First-principles data

3C-silicon carbide in F-43m, #216, neutral Li interstitial, 54-atom supercell by r2SCANh (remark: doubtful) → net magnetic moment of the simulation cell (spin only) 0.250 μB, maximum site-projected spin moment 0.004 μB
MnZnF4 in Cmmm, #65, neutral Mn vacancy defect, 24-atom supercell by revPBE → net magnetic moment of the simulation cell (spin only) 13 μB, maximum site-projected spin moment 4.622 μB
yttrium orthoaluminate in Imma, #74, Ca atom occupying an Y lattice site, on 1 of 8 sublattice sites by PBEsol (remark: doubtful) → net magnetic moment of the simulation cell (spin only) 0.307 μB, maximum site-projected spin moment 0.021 μB
GaAl2AsSb2 in P3m1, Se substituting for Sb (next to 1 Al and 3 Ga), 1 in 8 by r2SCAN (remark: doubtful) → net magnetic moment of the simulation cell (spin only) 0.002 μB, maximum site-projected spin moment 0.000 μB